{"compound": "amorphous SiO2 with 4.1 Si-CH3 per nm²", "system": "intact adsorbed SiH2(NEt2)2, coverage 0.69 per nm²", "method": "r2SCAN on r2SCAN+rVV10 geometries", "remark": "one small patch, and a learned potential made the glass", "shift of the vacuum level by the adsorbate (relative to the adsorbate-free surface) [eV]": 0.23}
{"compound": "H-terminated Si(100)-(2×1) (one H per dimer atom)", "system": "reacted SiH2 (inserted into a surface Si-Si bond), coverage 0.85 per nm²", "method": "r2SCAN on r2SCAN+rVV10 geometries", "remark": "other products may be lower", "shift of the vacuum level by the adsorbate (relative to the adsorbate-free surface) [eV]": -0.01}
{"compound": "hydroxylated m-HfO2(-111) with terminal and bridging OH coverages of 2.3 and 2.3 nm⁻²", "system": "adsorbed product of the step O-Hf(OMe)3* + H2O → O-Hf(OH)(OMe)2* + MeOH (earlier: Hf(OMe)4 monomer binds at O-H and loses OMe as MeOH), coverage 0.76 per nm²", "method": "r2SCAN on r2SCAN+rVV10 geometries", "remark": "the product may have lower forms", "shift of the vacuum level by the adsorbate (relative to the adsorbate-free surface) [eV]": -0.72}
{"compound": "bare α-Al2O3 (0001) substrate", "system": "adsorbed atomic O, coverage 0.73 per nm²", "method": "r2SCAN on r2SCAN+rVV10 geometries", "shift of the vacuum level by the adsorbate (relative to the adsorbate-free surface) [eV]": 0.13}
{"compound": "β-Si3N4(0001) surface with 6.0 NH2 and 6.0 NH groups per nm²", "system": "adsorbed product of the step N-MoF5* + N2H4 → N-MoF4(NHNH2)* + HF (earlier: MoF6 binds at N-H and loses F as HF), coverage 0.67 per nm²", "method": "r2SCAN on r2SCAN+rVV10 geometries", "remark": "the product may have lower forms", "shift of the vacuum level by the adsorbate (relative to the adsorbate-free surface) [eV]": 1.25}
{"compound": "bare Ge(100), with buckled dimers (p(2×2))", "system": "intact adsorbed HfCl4, coverage 0.78 per nm²", "method": "r2SCAN on r2SCAN+rVV10 geometries", "shift of the vacuum level by the adsorbate (relative to the adsorbate-free surface) [eV]": 0.45}
{"compound": "amorphous InGaZnO4 with 6.9 OH groups/nm²", "system": "intact adsorbed AlMe3, coverage 0.86 per nm²", "method": "r2SCAN on r2SCAN+rVV10 geometries", "remark": "one small patch, and a learned potential made the glass; the surface is metastable, as it has a lower form; at best metastable, as a reacted form is lower", "shift of the vacuum level by the adsorbate (relative to the adsorbate-free surface) [eV]": 0.57}